DFT results

Formula & Symmetry & System & Method & Remark & Result \\
\hline
Ru_Mo in Mo(100) (site depth 4.6 Å) & - & - & r2SCAN+rVV10 on rescaled rev-vdW-DF2 geometries & the same calculation in rev-vdW-DF2 missed its lab check on pure metals & E$_f$(Ru_Mo) with respect to solid Ru and Mo 0.41 eV \\
alpha-Al$_2$O$_3$ & R$\bar{3}$c & Au interstitial defect, charge +1, atom: Al with 6 O at 1.80 to 1.94 Å and 2 Al at 2.31 to 2.32 Å, part of the defect & r2SCAN ΔSCF & such values missed their lab check, which had only other elements & ΔBE(Al 2p) vs. defect-free bulk 0.70 eV; initial-state contribution to the Al 2p core-level shift relative to the perfect crystal 0.87 eV; core-hole screening component of the aluminum 2p XPS chemical shift vs. the defect-free crystal -0.17 eV \\
gas-phase reaction SnCl3(acac) → SnCl3 + acac & - & acac: acetylacetonato & ωB97M(2)//PBE0-D3(BJ) & not checked against measurements & ΔH$_{diss}$(298 K) of the bond 313.0 kJ/mol \\
Rh & Fm-3m & open step along [11-2] on the (111) surface, unreconstructed, one layer high, from the vicinal (465) surface with terraces 13.3 Å wide & PBEsol & - & reduction in step energy per period due to relaxation 146 meV; number of extra broken bonds per step period relative to the terraces (3.20 Å cutoff) 4; period along the step edge 4.62 Å; step height h 2.18 Å \\
surface-bound MoO$_2$Br on (001)-oriented, Mo/N-terminated beta-phase Mo$_2$N & - & - & rev-vdW-DF2 & - & ΔE$_{ZPE}$,ads 0.04 eV; Bader charge on the adsorbate (net) -1.09 e; work-function difference between the surface with and without the adsorbate, one adsorbate per 1.08 nm² 0.26 eV; highest harmonic vibrational frequency of the adsorbate 723 1/cm \\
Ti-Cu compound TiCu$_3$ & Pmmn & r2SCAN structure, axes a < c < b & LAK + Boltzmann transport with a constant relaxation time & the same calculation in r2SCAN missed its lab check on Hall coefficients for a constant mean free path; the mean Hall coefficient's sign depends on the scattering that is assumed; so anisotropic that a polycrystal's value can lie far from the mean & ordinary Hall coefficient for B ∥ a and ω$_{cτ}$ ≪ 1 at 295 K (R$_H$ < 0 for electrons) -0.806 ×10⁻¹⁰ m³/C; weak-field ordinary Hall coefficient at 295 K with the magnetic field along the b axis -0.183 ×10⁻¹⁰ m³/C; ordinary part of the weak-field Hall coefficient at 295 K for H//c (R$_H$ < 0 if electron-like) 0.653 ×10⁻¹⁰ m³/C; directionally averaged low-field Hall coefficient R$_0$ at T = 295 K -0.112 ×10⁻¹⁰ m³/C \\
water attack on the SiN_x model cluster Si(NHSiH$_3$)$_3$-NH$_2$ in the aqueous phase with rupture of the Si–N bond & - & 3 further explicit waters, in pure water, associative path & DLPNO-CCSD(T)/CBS//B3LYP-D4 plus ωB97M-V/SMD solvation & this method missed its lab check & Gibbs free energy of association of the separated reactants into the reactant complex at 25 °C 20.3 kJ/mol; ΔG$_{TS1}$ relative to the sum of the isolated reactants (Si–O bond making, T = 25 °C) 97.3 kJ/mol; Gibbs free energy of the intermediate (adduct) relative to the separated reactants at 25 °C 6.7 kJ/mol; Gibbs free energy of the product complex relative to the separated reactants at 25 °C -28.9 kJ/mol \\
methylated a-SiO$_2$ (SiOCH model) with 2.8 Si-CH$_3$ and 1.4 OH per nm² & - & reaction [C2H3O2]* + MoCl5 → Cl* + [C2H3O2]MoCl4 at a full inhibitor layer of acetic acid (bound by AcOH + OH* → C2H3O2* + H2O; 0.7 per nm²), 1.45 nm² cell, gas at 10 Pa & transition-state theory on optB88-vdW//r2SCAN+rVV10 & not checked against measurements; from a constrained structure, not a true saddle; one patch of a glass that a learned potential made; the slab may have a lower form; with estimated vibrations & log10 of the net rate per site in s⁻¹ at 250 °C, ignoring competing reactions -6.3; log10 of the net rate per site in s⁻¹ at 400 °C, ignoring competing reactions -5.1; log10 of the net rate per site in s⁻¹ at 550 °C, ignoring competing reactions -4.3 \\
a-SiOCN (11 at.% H, Si$_{40}$O$_{40}$N$_{18}$C$_{10}$H$_{14}$ supercell) & - & one H2O molecule, at one cell's lowest site, centred 2.21 Å from the nearest atom of the undisturbed glass, closest contact H to O 1.85 Å, at rest & r2SCAN+rVV10 & the glass is a bond-switching model; for the intact gas, which may also react with the glass & net Bader charge on the molecule -0.02 e; maximum bond length in the molecule 0.977 Å; Δr$_{max}$ of the host atoms 0.18 Å; E$_{strain}$ (glass) 0.07 eV \\
wurtzite ZnO & - & O-site As, charge 0, spin 1/2, about Cs symmetry, nucleus: O with 4 Zn at 1.96 to 1.98 Å, 3.3 Å from the atom with the most spin, mean of 2 alike & HSE06 & - & net p-electron spin within the atom's projector augmented-wave sphere 0.021 electrons \\
gas-phase dissociative ionization e⁻ + n-C5H12 → CH3CHCH2CH2CH3⁺ + H + 2 e⁻ & - & parent molecule: pentane & B2GP-PLYP-D3(BJ)//ωB97X-D3(BJ) & this method's mean absolute error is over its lab check's limit & E$_{th}$ (thermochemical, 0 K) 11.12 eV \\
reaction Al(N(CH3)2)(EtCp)* → Al(N(CH3)2)* + (EtCp)* on Al/Ir-terminated IrAl(110) & - & - & r2SCAN+rVV10//rev-vdW-DF2 & this method puts whole depositions too far uphill & ΔE$_r$ (each adsorbed species calculated separately) 0.05 eV \\
an isolated pair of neutral S and Zn atoms & - & lowest electronic state found, head-on collision, by centre-of-mass energy & scalar-relativistic Hartree-Fock & not checked against measurements & r$_{min}$ at 1000 eV 0.4884 Å; r$_{min}$ at 3000 eV 0.3252 Å \\
amorphous InGaZnO_x (In/Ga/Zn molar ratio 5/1/3) & - & Ga atom (bonded to 4 O and 1 H; to 4 O without the defect; 1.70 Å from the defect) at interstitial H (charge -1; as H on metal; nearest metals Zn at 1.7 Å, Ga at 1.7 Å, Zn at 2.8 Å, Zn at 2.9 Å and Ga at 3.1 Å) & r²SCAN & not checked against measurements; a learned potential made the glass; usually not the lowest form at this charge; includes a lasting rearrangement of the glass; without the cell's charged background, about 0.2 eV higher per unit of positive charge; with the core hole its sign may differ & initial-state Ga 1s core-level binding energy shift relative to the Ga average in the defect-free film -0.27 eV; initial-state contribution to the Ga 1s binding energy shift, referenced to the same atom with no defect present -0.13 eV \\
TiCl$_4$ adsorbed on H-terminated Ge(110), with one H on each top Ge atom & - & coverage 0.74 per nm², intact & r2SCAN+rVV10 & not checked against measurements & adsorption energy, negative when adsorption is favourable -0.35 eV \\
transition structure for gas-phase silyl-group transfer between WCl$_5$ and SiHCl$_3$ to form W(SiCl$_3$)Cl$_4$ and HCl & - & doublet path & ωB97X-V & - & distance between the W and Cl atoms of the bond being broken 2.55 Å; Mayer bond order (MBO) of the W–Cl bond being broken 0.59; distance between the H and Si atoms of the bond being broken 1.94 Å; Mayer bond order (MBO) of the H–Si bond being broken 0.21; distance between the W and Si atoms of the bond being made 2.80 Å; Mayer bond order (MBO) of the W–Si bond being formed 0.63 \\
isolated neutral Fe–Rb atom pair & - & lowest electronic state found, classical scattering by the repulsive part of the potential, by centre-of-mass energy & scalar-relativistic PBE0 & not checked against measurements & transport cross-section σ$_{tr}$ at E = 100 eV 3.79 Å²; transport cross-section σ$_{tr}$ at E = 300 eV 2.38 Å²; transport cross-section σ$_{tr}$ at E = 1000 eV 1.31 Å²; transport cross-section σ$_{tr}$ at E = 3000 eV 0.663 Å² \\
an extra Mo atom in amorphous silicon oxycarbide with 9% C and no H & - & Fermi level at mid-gap & PBEsol on r2SCAN geometries & not checked against measurements; the glass is a bond-switching model; no lower charge was tried & energetically favoured charge state 0.00 e \\
gas-phase silylation Ru(CH3)Cp(CO)2 + SiH4 → Ru(SiH3)(CH3)(CO)2 + CpH & - & - & r2SCAN-D4//ωB97X-D3(BJ) & not checked against measurements; the saddle lies below the separated products; part of the path wasn't followed, so the barrier may be higher & activation enthalpy at 298 K relative to the separated reactants on the singlet surface 143.1 kJ/mol \\
I-atom loss on electron ionization of gaseous NiI$_2$ (products: NiI⁺ + I + 2 e⁻) & - & - & PBE0-D3(BJ)//ωB97X-D3(BJ) & not checked against measurements; includes a large, rough spin-orbit shift; a ground state's spin is unsure & E$_{th}$ (thermochemical, 0 K) 10.98 eV \\
the gas-phase dissociative ionization e⁻ + AsH2(SH) → AsH(SH) + H⁺ + 2 e⁻ & - & - & PBE0-D3(BJ)//ωB97X-D3(BJ) & not checked against measurements & E$_{th}$ (thermochemical, 0 K) 16.41 eV \\
the aqueous conversion of [Zr(H3SiO4)2(OH)2(H2O)3] (pentagonal bipyramidal, singlet, ligand bound by 2 O, protonated at O ×6) to [Zr(H3SiO4)2(OH)2(H2O)2] (octahedral, singlet, ligand bound by 2 O, protonated at O ×6) & - & balanced by liquid water; ligand, in any protonation state: silicate & r2SCAN-D4/SMD//B3LYP-D4 with no outer waters & not checked against measurements & standard-state Gibbs free energy change (25 °C) -17.4 kJ/mol \\
NiAl(110) slab with Al/Ni termination carrying adsorbed Al(N(CH$_3$)$_2$)F$_2$ & - & - & r2SCAN+rVV10//rev-vdW-DF2 & the same calculation in rev-vdW-DF2 missed its lab check on binding energies & adsorption free energy in the harmonic approximation at 200 °C and 10 Pa -1.16 eV; adsorption free energy in the harmonic approximation at 300 °C and 10 Pa -0.87 eV; adsorption free energy in the harmonic approximation at 400 °C and 10 Pa -0.59 eV \\
fourth transition state in the aqueous cleavage of the Si-N bond of Si(NH2)2(OH)-N(SiH3)2 (a cluster model of silicon nitride) by HF2⁻ & - & 3 further explicit waters, etchant at 1 mol/L, associative path; at this point: Si-N breaks & B3LYP-D4/C-PCM & - & Si(central)–N(leaving) bond length 2.390 Å; abs(ν$_{imag}$) 188 1/cm \\